First-principles data

a learned potential, on a structure that the potential relaxed and DFT didn't run on K2Cu2NiO4 [C2/m] finished: MLIP-relaxed volume (no DFT relaxation) = 15.53 Å³ per atom, ΔE_f with both energy and relaxation from an ML potential instead of DFT = -1.134 eV per atom, ML-potential decomposition energy (negative if stable, structure relaxed by the potential and not by DFT) = 24 meV atom⁻¹
r2SCAN run on Sr2OsSbO6 [P2_1/c] finished: ρ_calc = 6.96 g/cm3, signed distance to the hull of all other phases (positive above) = 175 meV atom⁻¹, cohesive energy per atom = 5.15 eV per atom
PBE run on Y3Pd4Si4 [Immm], compare: mixture finished: equilibrium volume V_0 (GGA-PBE) = 18.00 Å³ per atom, PBE formation energy = -0.958 eV per atom
r2SCAN+rVV10 run on KLiSe [P4/nmm] finished: ρ_calc = 2.89 g/cm3, signed distance to the hull of all other phases (positive above) = -59 meV atom⁻¹, cohesive energy per atom = 3.16 eV per atom